r2SCAN+D3(BJ)-ATM run on trigonal CdCa₂I₆ (P3̄1m) finished: computed largest eigenvalue gap in the neighborhood of the Fermi level = 2.936 eV, computed electronic gap between occupied and empty levels = 2.936 eV
r2SCAN run on karrooite (magnesium dititanate) (Cmcm), Sb(Ti) defect, 1 of 12 replaced finished: computed largest eigenvalue gap in the neighborhood of the Fermi level = 3.268 eV, computed electronic gap between occupied and empty levels = 0.044 eV [experiment: undoped MgTi2O5 (Cmcm): band gap = 3.6 eV (298 K)]
HSE06 run on rhombohedral Pb₂NaKBr₆ (R3), neutral Na(Pb) defect (site 1 of 2), 30 atoms/cell finished: computed largest eigenvalue gap in the neighborhood of the Fermi level = 3.571 eV, computed electronic gap between occupied and empty levels = 0.000 eV
MS-PBEl run on Q-phase sodium niobate, neutral V(O) defect (site 2 of 4), 40 atoms/cell (remark: doubtful: a label or description may not fit the structure that was computed) finished: computed largest eigenvalue gap in the neighborhood of the Fermi level = 2.408 eV [experiment: undoped NaNbO3 (orthorhombic, Pmc21): optical gap = 3.52 eV (powder, diffuse reflectance Tauc plot)]
HSE06 run on orthorhombic Ti₂PbBaO₆ (Amm2) finished: computed largest eigenvalue gap in the neighborhood of the Fermi level = 3.472 eV, computed electronic gap between occupied and empty levels = 3.472 eV
EV93 run on hexagonal MoSeTe (P6₃mc), neutral V(Te) defect, 24 atoms/cell finished: computed largest eigenvalue gap in the neighborhood of the Fermi level = 0.207 eV, computed electronic gap between occupied and empty levels = 0.207 eV
HISS run on rhombohedral TaLaBa₂O₆ (R3̄) finished: computed largest eigenvalue gap in the neighborhood of the Fermi level = 5.800 eV, computed electronic gap between occupied and empty levels = 5.800 eV
HSE06 run on stannite copper cadmium tin sulfide (remark: doubtful) finished: computed largest eigenvalue gap in the neighborhood of the Fermi level = 1.106 eV [experiment: band gap = 1.37 eV]
HSE06 run on MgAgAs-type PtTiGe, Ni(Ti) defect, 1 of 8 replaced (remark: doubtful) finished: computed largest eigenvalue gap in the neighborhood of the Fermi level = 0.392 eV
HSE06 run on trigonal RuAgKCl₆ (P312) (remark: doubtful: the run may have ended in a false, metastable or unconverged electronic or spin state) finished: computed largest eigenvalue gap in the neighborhood of the Fermi level = 0.986 eV, computed electronic gap between occupied and empty levels = 0.000 eV, maximum local spin moment = 1.328 μB
HSE06 run on orthorhombic WTiO₅ (Pmm2), Nb(W) defect, 25% Nb substitution finished: computed largest eigenvalue gap in the neighborhood of the Fermi level = 1.601 eV, computed electronic gap between occupied and empty levels = 0.000 eV
optB88-vdW run on rhombohedral Ni₅Ba₆O₁₅ (R32) (remark: doubtful) finished: computed largest eigenvalue gap in the neighborhood of the Fermi level = 0.339 eV
HSE06 run on Al5P2AsSb2 (Cm) finished: computed largest eigenvalue gap in the neighborhood of the Fermi level = 0.953 eV, computed electronic gap between occupied and empty levels = 0.953 eV
HSE06 run on SnHfSSe₃, 2D form finished: computed largest eigenvalue gap in the neighborhood of the Fermi level = 1.380 eV, computed electronic gap between occupied and empty levels = 1.380 eV
HSE06 run on InAl3P2As2 (P-4m2) finished: computed largest eigenvalue gap in the neighborhood of the Fermi level = 1.991 eV, computed electronic gap between occupied and empty levels = 1.991 eV
BEEF-vdW run on rhombohedral zirconium(IV) nitride (R3̄m) finished: computed largest eigenvalue gap in the neighborhood of the Fermi level = 1.145 eV, computed electronic gap between occupied and empty levels = 1.145 eV [experiment: Zr3N4 (cubic (c-Zr3N4), I-43d): band gap = 1.6 eV]
HSE06 run on triclinic AlIn₆PSb₆ (P1), neutral Al(Sb) defect (site 4 of 6), 28 atoms/cell finished: computed largest eigenvalue gap in the neighborhood of the Fermi level = 0.387 eV, computed electronic gap between occupied and empty levels = 0.000 eV
HSE06 run on Ca3ZnO4 (Cmmm) finished: computed largest eigenvalue gap in the neighborhood of the Fermi level = 4.607 eV, computed electronic gap between occupied and empty levels = 4.607 eV
HISS run on monoclinic gallium(III) sulfide (Cc) finished: computed largest eigenvalue gap in the neighborhood of the Fermi level = 3.608 eV, computed electronic gap between occupied and empty levels = 3.608 eV [experiment: optical gap = 3.44 eV (α, monoclinic)]
RS-DDH run on triclinic Al₂In₂AsSb₃ (P1) finished: computed largest eigenvalue gap in the neighborhood of the Fermi level = 0.629 eV, computed electronic gap between occupied and empty levels = 0.629 eV
HSE06 run on trigonal Cu₃FrS₂ (P3̄m1), Mg(Cu) defect, 1 of 18 replaced finished: computed largest eigenvalue gap in the neighborhood of the Fermi level = 2.120 eV, computed electronic gap between occupied and empty levels = 0.368 eV, maximum local spin moment = 0.113 μB
PBE0 run on MnPO4 (Pnma), Ti substituting for Mn, 12.5% Ti (remark: not the ground state; doubtful) finished: computed largest eigenvalue gap in the neighborhood of the Fermi level = 1.535 eV
HSE06+D3(BJ) run on orthorhombic Zn₂SnMgO₄ (Pmm2), neutral V(Sn) defect, 32 atoms/cell finished: computed largest eigenvalue gap in the neighborhood of the Fermi level = 0.497 eV, computed electronic gap between occupied and empty levels = 0.345 eV, maximum local spin moment = 0.337 μB
DD-RSH-CAM run on triclinic Al₅InP₂As₄ (P1), neutral V(As) defect (site 3 of 4), 24 atoms/cell finished: computed largest eigenvalue gap in the neighborhood of the Fermi level = 1.009 eV, computed electronic gap between occupied and empty levels = 0.000 eV